Simulation summary

Formula & Symmetry & Method & Surface energy σ [J m⁻²] \\
\hline
TiTaFe6(10-11) surface & R-3m & r²SCAN & 2.5 \\
Hf7Ta7O12H10(103) surface & P-4m2 & r²SCAN+rVV10 & 1.9 \\